Calculated properties

monoclinic LiCaPuO5 in C2/c, monoclinic; r²SCAN+U; Pu–O nearest-neighbor distance 1.89 Å; Li–O nearest-neighbor distance 1.92 Å; Ca–O nearest-neighbor distance 2.27 Å
orthorhombic NaSc3Br8 in Cmc21, orthorhombic; r²SCAN+rVV10; Sc–Br nearest-neighbor distance 2.67 Å; Na–Br nearest-neighbor distance 2.83 Å
orthorhombic Y2Co2Ag in Cmmm, orthorhombic; r²SCAN; closest Co–Co contact distance 2.20 Å; Co–Ag nearest-neighbor distance 2.82 Å; Y–Co nearest-neighbor distance 2.90 Å
hexagonal EuZn5 in P6/mmm, hexagonal; r²SCAN; closest Zn–Zn contact distance 2.61 Å; Eu–Zn nearest-neighbor distance 3.10 Å
rhombohedral Sn2PSe in R-3m, rhombohedral; r²SCAN; Sn–P nearest-neighbor distance 2.80 Å; Sn–Se nearest-neighbor distance 2.97 Å
C11H13ClN2O5S in P-1; r²SCAN+rVV10; C–Cl nearest-neighbor distance 1.80 Å
Cs6OCl4 in R-3c; r²SCAN+rVV10; Cs–O nearest-neighbor distance 2.84 Å; Cs–Cl nearest-neighbor distance 3.41 Å
tetragonal YZn2Sn in P4/mmm, tetragonal; r²SCAN; Y–Sn nearest-neighbor distance 3.07 Å; closest Zn–Zn contact distance 3.07 Å
rhombohedral RbK2Mg3H9 in R-3m, rhombohedral; r²SCAN; Mg–H nearest-neighbor distance 1.96 Å; Rb–H nearest-neighbor distance 2.93 Å; K–H nearest-neighbor distance 2.94 Å
Li2CrSnF6 in P1; r²SCAN+U; Li–F nearest-neighbor distance 1.87 Å; Cr–F nearest-neighbor distance 1.97 Å; Sn–F nearest-neighbor distance 2.11 Å
monoclinic Mn3Cr(PO4)4 in Pm, monoclinic; r²SCAN+U; P–O nearest-neighbor distance 1.50 Å; Mn–O nearest-neighbor distance 1.84 Å; Cr–O nearest-neighbor distance 1.92 Å
orthorhombic CuAsSe in Pnma, orthorhombic; r²SCAN; Cu–As nearest-neighbor distance 2.35 Å; Cu–Se nearest-neighbor distance 2.39 Å
tetragonal LaMn4Sn6 in I-42m, tetragonal; r²SCAN; Mn–Sn nearest-neighbor distance 2.60 Å; La–Sn nearest-neighbor distance 3.54 Å
orthorhombic MgTaIr2 in Pmmm, orthorhombic; r²SCAN; Ta–Ir nearest-neighbor distance 2.72 Å; Mg–Ir nearest-neighbor distance 2.75 Å
monoclinic Sr2PaNpS6 in P21/c, monoclinic; r²SCAN+rVV10; Pa–S nearest-neighbor distance 2.63 Å; Np–S nearest-neighbor distance 2.77 Å; Sr–S nearest-neighbor distance 2.97 Å
monoclinic KC6HO4Cl2·2H2O in P21/c, monoclinic; r²SCAN+rVV10; H–O nearest-neighbor distance 0.97 Å; C–O nearest-neighbor distance 1.23 Å; closest C–C contact distance 1.37 Å; C–Cl nearest-neighbor distance 1.72 Å; K–O nearest-neighbor distance 2.67 Å